First-principles data

* a Si dangling bond (backed by three O) near the interface of SiO2 on Si(001) (model 3), 3.6 Å into the amorphous SiO2 from interface 2, total charge 0, reaction: Si-H + NH3 → Si-NH2 + H2: HSE (remark: one path at one site in one model; an end point may not be fully relaxed; the products have a lower arrangement; not checked against measurements) EFS relative to isolated neutral passivated site + NH3(g) -0.02 eV